Simulation summary

gaseous Mo(CF3)Cl5⁻ (doublet, anion of: pentachloro(trifluoromethyl)molybdenum) was studied in ωB97X-D3(BJ), where its net Hirshfeld charge on the Mo atom equals 0.56 e, its net charge on the trifluoromethyl ligand from Hirshfeld population analysis equals -0.29 e, its least positive Hirshfeld charge at a single Cl center equals -0.31 e, its highest q_Hirshfeld among the Cl atoms equals -0.22 e, its Hirshfeld spin density on Mo equals 0.84 and its trifluoromethyl ligand spin population (Hirshfeld analysis) equals -0.03.

Within ωB97X-D3(BJ), gaseous MoO(OH) (name: hydroxooxomolybdenum) is found to have a net Hirshfeld charge on the Mo atom of 0.60 e, a Hirshfeld partial charge on the terminal oxygen bound to the central molybdenum of -0.39 e, a Hirshfeld charge on the hydroxyl group of -0.21 e, a Hirshfeld spin density on Mo of 2.92, a spin population (Hirshfeld) of the terminal oxygen attached to the central molybdenum of 0.02 and a Hirshfeld spin population on the hydroxo ligand of 0.06.